Calculated properties

Compound, System, Functional, Remark, 0/-1 CTL referenced to the 4H-SiC VBM [eV]
carbon dangling bond (three silicon neighbors) with added fluorine near the interface between SiO2 and the polar faces of 4H-SiC (model 3), 0.9 Å into the 4H-SiC from its (000-1) carbon-face interface with SiO2 (interface 2), TASK, one site in one model; a metastable level in HSE06; a lower structure may be missing; a nearby site is lower; a lower state of another sort isn't counted; the same calculation in HSE06 missed its lab check, 2.59